Calculated properties

compound, space group, system, functional, remark, result
ZrIrCoZn, F-43m, "Pt substituting for Ir, 1 in 8", mBEEF, "doubtful: the cells may be in different spin or electronic states, so their differences needn't come from the stated change", mean density of states in a window of roughly ±0.4 eV centred on EF 0.552 states/eV per atom; net magnetic moment of the simulation cell (spin only) 3.675 Bohr magnetons
EuBa₂SbO₆, #225, -, r2SCAN meta-GGA, -, mean density of states in a window of roughly ±0.4 eV centred on EF 0.438 states/eV per atom; spin polarisation near the Fermi level 99.98 %; largest atomic spin magnetic moment 6.065 Bohr magnetons
Ru₆NbTa₂Ti₃, #164, "W incorporated on the Ta sublattice, 1 in 8", HSE06 hybrid DFT, -, mean density of states in a window of roughly ±0.4 eV centred on EF 0.708 states/eV per atom
HfPt6Al, P4/mmm, -, rev-vdW-DF2, -, mean density of states in a window of roughly ±0.4 eV centred on EF 0.479 states/eV per atom
NiCoY₂B₂N₂, #115, -, r2SCAN meta-GGA, -, mean density of states in a window of roughly ±0.4 eV centred on EF 0.310 states/eV per atom
ordered PtS₀.₂₅Se₁.₅Te₀.₂₅, #1, -, r2SCAN+rVV10, -, mean density of states in a window of roughly ±0.4 eV centred on EF 0.228 states/eV per atom
ordered Ge₀.₅Si₂.₅C, #156, "N incorporated on the C sublattice (next to 4 Si), 1 in 8", MS-PBEl, -, mean density of states in a window of roughly ±0.4 eV centred on EF 0.179 states/eV per atom
CdSe, Fm-3m, "Zr substituting for Cd, 1 in 27", DFT (PBEsol), -, mean density of states in a window of roughly ±0.4 eV centred on EF 0.113 states/eV per atom
Ti₃Te₂, #139, "neutral Te antisite on the Ti site (9-fold site), 45-atom cell", r2SCAN+rVV10, -, mean density of states in a window of roughly ±0.4 eV centred on EF 0.711 states/eV per atom
IrCoF₆, #148, "Sb incorporated on the Co sublattice, 1 in 4", BEEF-vdW, -, mean density of states in a window of roughly ±0.4 eV centred on EF 0.685 states/eV per atom; spin polarisation near the Fermi level -49.71 %; net magnetic moment of the simulation cell (spin only) 12 Bohr magnetons; largest atomic spin magnetic moment 2.778 Bohr magnetons
L12 Pt₃V, -, "Ir incorporated on the Pt sublattice, 1 in 24", optPBE-vdW, -, mean density of states in a window of roughly ±0.4 eV centred on EF 1.058 states/eV per atom; spin polarisation near the Fermi level 61.72 %; net magnetic moment of the simulation cell (spin only) 9.409 Bohr magnetons; largest atomic spin magnetic moment 1.413 Bohr magnetons
AgAu₂, #139, "neutral O interstitial, 27-atom cell", r2SCAN meta-GGA, doubtful, mean density of states in a window of roughly ±0.4 eV centred on EF 0.224 states/eV per atom